Crystal, Space group, Case, Method, Remark, Result
S monomer on bare InP(110), -, -, r2SCAN+rVV10, probably depends on the cell's size, "nearest-neighbor P distance at the lowest-energy site 2.07 Å; adatom height at the lowest-energy site, relative to the outermost atom of the clean surface 0.87 Å; atoms-in-molecules (AIM) charge at the lowest-energy site -0.76 e; absolute Hirshfeld spin moment of the adatom at its most stable site 0.00 μB"
monoclinic HfO2, P21/c, "interstitial Rh, charge +2, spin 1/2, about Ci symmetry, nucleus: O with 3 Hf at 2.04 to 2.12 Å, 4.99 Å from the atom with the most spin, mean of 2 alike", HSE06 hybrid DFT, -, principal component of A(¹⁷O) with the smallest absolute value -0.33 MHz; ¹⁷O A-tensor eigenvalue of intermediate magnitude -0.35 MHz; oxygen-17 hyperfine interaction tensor eigenvalue farthest from zero -2.11 MHz; A_iso^core(¹⁷O) 0.38 MHz
bare Al(111), -, "reaction B2H6 → H* + B2H5* (dissociative adsorption), 1.10 nm² cell", transition-state theory on rev-vdW-DF2//r2SCAN+rVV10, r2SCAN+rVV10 missed its lab check on barriers, "log10 k (s⁻¹) for barrier crossing from the adsorbed state, 300 °C 3.9; log10 k (s⁻¹) for barrier crossing from the adsorbed state, 400 °C 5.1"
amorphous SiOCN with 11% H (modelled as Si40O40N18C10H14), -, "reaction Si-C + HBr → Si-Br + H-C of one molecule with one Si-C bond, at one 2.03 Å bond picked for a low transition state, with the attacked Si bonded to 1 O, 1 N and 2 C, and the leaving C to 4 Si at angles of 99°, 115° and 116° to the bond", transition-state theory on r2SCAN+rVV10, not checked against measurements; the glass is a bond-switching model; may be several orders of magnitude too high; the highest of 2 saddles; no tunnelling or back reaction, "log10 of the first-order rate constant in s⁻¹ at 25 °C for a molecule adjacent to the bond -8.4; log₁₀ of the pseudo-first-order rate constant per bond in s⁻¹, in equilibrium with gas at 1 bar and 25 °C -8.4"